Computed values

crystal	symmetry	system	method	result
LuVO3 perovskite(100) surface	-	5.5 Å thin film	PBEsol+DMFT	largest paramagnetic-state d-shell local moment at long times 1.907 μ_B; largest instantaneous d-shell magnetic moment 2.139 μ_B
Ta4Mo5(110) surface	I4/mmm	20.3 Å thin film	r2SCAN meta-GGA	specific surface energy 2.83 J m⁻²